DFT results

When AgBiAuSe3 in P2_1/m is calculated with r2SCAN+rVV10, the electron occupation of the 4d subshell per silver atom is 9.7, the centre of gravity of the occupied Ag 4d states with respect to the Fermi energy is -3.89 eV, the electron occupation of the 6s subshell per bismuth atom is 1.9, the centre of gravity of the occupied Bi 6s states with respect to the Fermi energy is -10.53 eV, the electron occupation of the 6p subshell per bismuth atom is 2.4 and the electron occupation of the 5d subshell per gold atom is 9.5.
We ran r2SCAN meta-GGA on ScNiZn4 in C2/m and found that its electron occupation of the 3d subshell per scandium atom is 2.1, its centre of gravity of the occupied Sc 3d states with respect to the Fermi energy is -1.94 eV, its electron occupation of the 3d subshell per nickel atom is 9.0, its centre of gravity of the occupied Ni 3d states with respect to the Fermi energy is -1.98 eV, its electron occupation of the 3d subshell per zinc atom is 10 and its centre of gravity of the occupied Zn 3d states with respect to the Fermi energy is -7.54 eV.
When Hf2WAu in P4/mmm is calculated with r2SCAN meta-GGA, the electron occupation of the 5d subshell per hafnium atom is 3.0, the centre of gravity of the occupied Hf 5d states with respect to the Fermi energy is -2.31 eV, the electron occupation of the 5d subshell per tungsten atom is 5.2, the centre of gravity of the occupied W 5d states with respect to the Fermi energy is -1.74 eV, the electron occupation of the 5d subshell per gold atom is 9.5 and the centre of gravity of the occupied Au 5d states with respect to the Fermi energy is -5.44 eV.
We ran r2SCAN+U+rVV10 on BeInVF6 in P1 and found that its electron occupation of the 5s subshell per indium atom is 1.8, its normalized first moment of the occupied In 5s projected density of states about the VBM is -1.04 eV, its electron occupation of the 5p subshell per indium atom is 0.4, its normalized first moment of the occupied In 5p projected density of states about the VBM is -4.16 eV, its electron occupation of the 3d subshell per vanadium atom is 2.9 and its normalized first moment of the occupied V 3d projected density of states about the VBM is -2.37 eV.
We ran r2SCAN+rVV10 on BiBr2F in Immm and found that its electron occupation of the 2p subshell per fluorine atom is 5.6 and its normalized first moment of the occupied F 2p projected density of states about the VBM is -3.77 eV.
We ran r2SCAN meta-GGA on Na3PaNp2N6 in C2/m and found that its electron occupation of the 6d subshell per protactinium atom is 1.9, its normalized first moment of the occupied Pa 6d projected density of states about the VBM is -3.43 eV, its electron occupation of the 5f subshell per protactinium atom is 1.6, its normalized first moment of the occupied Pa 5f projected density of states about the VBM is -2.08 eV, its electron occupation of the 6d subshell per neptunium atom is 1.8 and its normalized first moment of the occupied Np 6d projected density of states about the VBM is -3.39 eV.
When YSc2CuAl3Ge2 in Amm2 is calculated with r2SCAN meta-GGA, the electron occupation of the 3p subshell per aluminum atom is 2.3, the centre of gravity of the occupied Al 3p states with respect to the Fermi energy is -3.69 eV, the electron occupation of the 4s subshell per germanium atom is 1.3, the centre of gravity of the occupied Ge 4s states with respect to the Fermi energy is -9.21 eV, the electron occupation of the 4p subshell per germanium atom is 3.1 and the centre of gravity of the occupied Ge 4p states with respect to the Fermi energy is -3.20 eV.
We ran r2SCAN+U on K3NiBrF6 in P4/mbm and found that its electron occupation of the 2p subshell per fluorine atom is 5.6 and its normalized first moment of the occupied F 2p projected density of states about the VBM is -2.87 eV.
We ran r2SCAN meta-GGA on TiV2Ir in F-43m and found that its electron occupation of the 3d subshell per titanium atom is 2.9, its centre of gravity of the occupied Ti 3d states with respect to the Fermi energy is -2.18 eV, its electron occupation of the 3d subshell per vanadium atom is 4.0, its centre of gravity of the occupied V 3d states with respect to the Fermi energy is -1.66 eV, its electron occupation of the 5d subshell per iridium atom is 7.9 and its centre of gravity of the occupied Ir 5d states with respect to the Fermi energy is -3.88 eV.
When K3PaSn2O6 in P-3m1 is calculated with r2SCAN meta-GGA, the electron occupation of the 5s subshell per tin atom is 1.4, the normalized first moment of the occupied Sn 5s projected density of states about the VBM is -4.58 eV, the electron occupation of the 5p subshell per tin atom is 1.4, the normalized first moment of the occupied Sn 5p projected density of states about the VBM is -2.49 eV, the electron occupation of the 2p subshell per oxygen atom is 4.9 and the normalized first moment of the occupied O 2p projected density of states about the VBM is -2.58 eV.
We ran r2SCAN meta-GGA on Ni12InSb3 in P4/mmm and found that its electron occupation of the 3d subshell per nickel atom is 8.9, its centre of gravity of the occupied Ni 3d states with respect to the Fermi energy is -1.97 eV, its electron occupation of the 5s subshell per indium atom is 1.3, its centre of gravity of the occupied In 5s states with respect to the Fermi energy is -6.81 eV, its electron occupation of the 5p subshell per indium atom is 2.5 and its centre of gravity of the occupied In 5p states with respect to the Fermi energy is -4.14 eV.
When Y8IrGe3Te4 in R-3m is calculated with r2SCAN+rVV10, the electron occupation of the 4p subshell per germanium atom is 3.3, the centre of gravity of the occupied Ge 4p states with respect to the Fermi energy is -1.59 eV, the electron occupation of the 5s subshell per tellurium atom is 1.7, the centre of gravity of the occupied Te 5s states with respect to the Fermi energy is -11.93 eV, the electron occupation of the 5p subshell per tellurium atom is 4.6 and the centre of gravity of the occupied Te 5p states with respect to the Fermi energy is -3.55 eV.
We ran r2SCAN meta-GGA on RbSrCoH6 in F-43m and found that its electron occupation of the 4p subshell per rubidium atom is 6.0, its normalized first moment of the occupied Rb 4p projected density of states about the VBM is -9.81 eV, its electron occupation of the 3d subshell per cobalt atom is 7.9, its normalized first moment of the occupied Co 3d projected density of states about the VBM is -0.60 eV, its electron occupation of the 1s subshell per hydrogen atom is 1.4 and its normalized first moment of the occupied H 1s projected density of states about the VBM is -2.41 eV.
We ran r2SCAN meta-GGA on HfWMn in Imma and found that its electron occupation of the 5d subshell per hafnium atom is 3.1, its centre of gravity of the occupied Hf 5d states with respect to the Fermi energy is -2.04 eV, its electron occupation of the 5d subshell per tungsten atom is 5.1, its centre of gravity of the occupied W 5d states with respect to the Fermi energy is -2.52 eV, its electron occupation of the 3d subshell per manganese atom is 5.8 and its centre of gravity of the occupied Mn 3d states with respect to the Fermi energy is -2.14 eV.
When C20H28CoNa2O26 in P-1 is calculated with r2SCAN+U+rVV10, the electron occupation of the 2p subshell per oxygen atom is 4.8 and the normalized first moment of the occupied O 2p projected density of states about the VBM is -4.07 eV.
When VFeAs2 in Pmn2_1 is calculated with r2SCAN meta-GGA, the electron occupation of the 4p subshell per arsenic atom is 3.7 and the centre of gravity of the occupied As 4p states with respect to the Fermi energy is -4.07 eV.